Compound & Space group & Case & Functional & Remark & Result \\
\hline
gas-phase dissociative electron attachment e⁻ + MgCp(SiH3) → Mg(SiH3)⁻ + Cp & - & - & PBE0-D3(BJ)//ωB97X-D3(BJ) & not checked against measurements & thermochemical threshold energy at 0 K 2.32 eV \\
gas-phase oxidative addition of GeH$_4$ to Ir(acac)(CO)$_2$ to give IrH(GeH$_3$)(acac)(CO)$_2$ & - & acac: acetylacetonate & PBE0-D3(BJ)//ωB97X-D3(BJ) & the same calculation in ωB97M-V missed its lab check on activation energies & activation enthalpy at 298 K (from separated reactants, singlet path) 63.4 kJ/mol \\
α-cristobalite SiO$_2$(101) surface with 4.9 single silanol groups per nm² & - & gain peak (mostly the O-H stretch of hydrogen-bonded OH bonded to Si) in the infrared difference spectrum (after less before, reacting groups only, field normal to the surface, 20 cm-1 line width) of the step O-SiMe3* + MgCp2 → O-Mg(C5H5)* + Si(C5H5)Me3 (earlier: SiMe3(NMe2) binds at O-H and loses NMe2 as HNMe2), cell area 1.6 nm² & r2SCAN+rVV10 & such values missed their lab check in r2SCAN+rVV10; the product may have lower forms & harmonic wavenumber 3556 cm-1 \\
ordered Mg$_{0.125}$Zn$_{0.875}$Se & F-43m & $\mathrm{As_{Zn}}$, ordered alloy, Wyckoff position 4b, coordinated by 4 Se at an average distance of 2.47 Å & DD-RSH-CAM & - & distance from the As atom to its nearest neighbour, Se (charge 0) 2.56 Å; displacement of the As atom from the lattice site (charge 0) 0.70 Å; distance from the As atom to its nearest neighbour, Zn (charge -1) 2.50 Å; displacement of the As atom from the lattice site (charge -1) 0.83 Å \\
the reaction Ru(C6H6)(chd)* → Ru(cyclo[CH2CHCHCHCHCH])(C6H6)* + H* on Ru(10-11) & - & chd: 1,3-cyclohexadiene & r2SCAN+rVV10//rev-vdW-DF2 & this method puts whole depositions too far uphill; an adsorbate's ring lies on the surface, and has nearly left its metal & reaction energy (each species adsorbed separately) -3.92 eV \\
undercoordinated Si atom with three O neighbours near the interface in model 2 of SiO$_2$ on Si(001) & - & 2.6 Å into the amorphous SiO2 from interface 1, total charge 0, reaction: Si• + HCl → Si-Cl + H & HSE06 hybrid DFT & one path at one site in one model; the dangling bond's spin starts on another atom; not checked against measurements & reaction energy from separated reactants to separated products 0.06 eV \\
the reaction IrCp(CO)2* → IrCp(CO)* + CO* on Ir(111) precovered with 1.2 (Cp) per nm² & - & 1.61 nm² cell & optB88-vdW//rev-vdW-DF2 & the same calculation in rev-vdW-DF2 missed its lab check on clean surfaces' barriers; an adsorbate's ring lies on the surface, and has nearly left its metal & activation barrier from the adsorbed reactant 0.40 eV \\
near-interface Si dangling bond with three Si back-bonds at Al$_2$O$_3$/Si(001) & - & 0.5 Å into the Si from interface 2, the lower (001) face of Si against Al2O3, total charge 0, reaction: Si-H + HF → Si-F + H2 & r2SCAN + transition-state theory with a kT/h prefactor & one path at one site in one model; not checked against measurements & log10 of the zero-point-corrected forward rate per second (at 125 °C) -2.3; log10 of the zero-point-corrected forward rate per second (at 400 °C) 4.1; log10 of the zero-point-corrected reverse rate per second (at 125 °C) -10.0; log10 of the zero-point-corrected reverse rate per second (at 400 °C) -0.4 \\
interstitial O near the interface of amorphous HfO2 on amorphous InGaZn4O7 & - & 1.6 Å into the amorphous HfO2 from interface 2, bonded to 1 O at charge +2, bonded to 1 Hf + 1 In + 2 Zn at charge -2 & TASK & one site in one model; the defect moves or rebonds away from this site; its depth differs with its charge; the same calculation in HSE06 missed its lab check & effective correlation energy U (charge 0) -0.26 eV; effective correlation energy U (charge -1) 0.28 eV \\
a bilayer of GaSe-type GaInSe2 (Se-In-Ga-Se from the bottom) on GaSe-type GaInSe2 (Se-Ga-In-Se from the bottom) sliding from AbbA BaaB to AbbA CbbC stacking & - & sites lettered from the bottom, anions in capitals & DFT-LDA & not checked against measurements & lattice constant (fixed at the lone layer's) 3.823 Å; sliding barrier (out of AbbA BaaB stacking) 16.48 meV per unit cell; sliding barrier per area (out of AbbA BaaB stacking) 1.302 meV/Å²; sliding barrier (out of AbbA CbbC stacking) 13.83 meV per unit cell; peak interlayer shear stress (out of AbbA BaaB stacking) 273 MPa \\
adsorbed Si$_2$Cl$_6$ on tetragonal MoSi$_2$(112) (Si termination, 4.8 Br/nm² preadsorbed) & - & surface cell area 1.24 nm² & r2SCAN+rVV10//rev-vdW-DF2 & the same calculation in rev-vdW-DF2 missed its lab check on clean surfaces & adsorption energy (negative if bound) -0.42 eV; change in adsorption energy from the clean surface (positive if weaker) 0.17 eV \\
GaN(000-1) surface with spectator H adatoms away from the reaction site & - & reaction C2H5* + H* → C2H6(g) (recombinative desorption) at two neighbouring top atoms (N-C2H5 and N-H), 3/4 ML H, 1.05 nm² supercell & RPBE//r2SCAN+rVV10 & r2SCAN+rVV10 missed its lab check on barriers; a spin crossing wasn't calculated; its electronic state is in doubt & activation barrier 3.51 eV; reverse barrier (from the adsorbed products) 0.33 eV \\
reaction AlH3(N(CH3)3)* → AlH3* + N(CH3)3* on Al-terminated θ-CuAl2(001) precovered with 3.3 (Cp) per nm² & - & surface cell area 1.83 nm² & harmonic transition-state theory on r2SCAN+rVV10//rev-vdW-DF2 & the same calculation in rev-vdW-DF2 missed its lab check on clean surfaces' barriers; the surface itself rearranges; an adsorbed state may be short-lived; the barrier may be far too high, as the path may not begin at the reactant's lowest pose; the saddle has no imaginary mode on a rigid slab; the layer rearranges into a higher form than its reference, and a lower one may exist; the search may have missed a lower arrangement of the layer; may be too fast, as any rise to the separated fragments isn't counted & log10 of the forward rate constant in s⁻¹ (200 °C) 5.4; log10 of the forward rate constant in s⁻¹ (300 °C) 6.8; log10 of the forward rate constant in s⁻¹ (400 °C) 7.7 \\
aqueous cleavage of the Si-O bond of SiF$_3$-OSi(OH)$_3$ (a cluster model of SiO$_2$) by water (helped by acetic acid) & - & microsolvated by 3 extra waters, 1 mol/L etchant, associative route & LC-ωPBE-D3(BJ)/SMD//B3LYP-D4 & this method missed its lab check & Gibbs energy of the fourth transition state relative to the separated reactants (Si-O breaks, 25 °C) 34.8 kJ/mol; Gibbs energy of the product complex relative to the separated reactants (25 °C) 26.1 kJ/mol \\
Si$_4$O$_5$N$_2$ with an amorphous structure & - & reaction Si-O + HBr → Si-Br + H-O of one molecule with one Si-O bond, one 1.62 Å bond screened for a low transition-state energy, first shell of attacked Si: 2 O and 2 N, of leaving O: 2 Si at 132° from the bond, molecule at the site but not yet reacted & r2SCAN+rVV10 & a learned potential made the glass & Bader charge of the attacked Si 3.18 e; Bader charge of the leaving O -1.63 e; Bader charge of the molecule's Br -0.20 e; Bader charge of the transferred H 0.22 e \\
gas-phase reaction Ti(OH)$_3$Br + H$_2$O → Ti(OH)$_4$ + HBr & - & - & transition-state theory with Eckart tunneling on CCSD(T)//ωB97X-D3(BJ) & the same calculation in ωB97M-V missed its lab check on rates; its basis overbinds saddles with such heavy atoms, so the barrier is probably too low & log10 of the rate constant in cm³ molecule⁻¹ s⁻¹ (100 °C, high-pressure limit) -17.1; log10 of the rate constant in cm³ molecule⁻¹ s⁻¹ (200 °C, high-pressure limit) -16.4; log10 of the rate constant in cm³ molecule⁻¹ s⁻¹ (300 °C, high-pressure limit) -15.9; log10 of the rate constant in cm³ molecule⁻¹ s⁻¹ (400 °C, high-pressure limit) -15.6 \\